triclinic PdTe$_{2}$Br$_{6}$ in No. 2, at 2 gigapascals by DFT-LDA → directional harmonic mean hole mass ⟨1/m$_{h}$*⟩⁻¹ 0.856 mₑ
tetragonal Tl$_{2}$SCl$_{4}$Br$_{2}$ in No. 139, cell parameters taken from Tl$_{2}$SeCl$_{4}$Br$_{2}$ by GLLB-SC → computed minimum vertical band gap 3.427 eV